Calculated properties

| Formula | Case | Method | Remark | Lower limit of log10(uptake rate on TiSi2(001) / uptake rate on HfO2) at 150 °C | Lower limit of log10(uptake rate on TiSi2(001) / uptake rate on HfO2) at 250 °C | Upper bound on log10(r_TiSi2(001)/r_HfO2) at 150 °C | Upper bound on log10(r_TiSi2(001)/r_HfO2) at 250 °C |
|---|---|---|---|---|---|---|---|
| TiSi2(001) (C54, bare) vs. HfO2 (amorphous, 6.7 OH/nm²) | initial uptake of tetrakis(dimethylamido)hafnium after the inhibitor butanethiol (100 Pa; a full layer wherever it stays), at 10 Pa precursor | transition-state theory on rev-vdW-DF2//r2SCAN+rVV10 (no better than guessing on published processes) | this method missed its lab check on sticking probabilities; first steps on ideal surfaces, not a film's selectivity; one patch of a glass that a learned potential made; the limits are for a further step that takes 1 s or no time; the slab has a lower form; this approach missed its lab check on selectivity; uptake on HfO2 may be too low; uptake on TiSi2(001) is rough | -46.5 | -39.5 | -37.3 | -30.1 |